First-principles data

Ir self-diffusion along the coincidence interface of Ir(111) with bcc Ta(110), near-coincidence match 6:5, rotated through 19.5°, Ta layer strained in plane by 0.8% and -1.3% by RPBE (remark: the same calculation in r2SCAN missed its lab check; an idealized interface; metastable, as the host can rebuild around the defect; the defect probably lies lower away from the interface; may depend on the cell's width) => minimum activation energy over directions, referenced to bulk diffusion -1.34 eV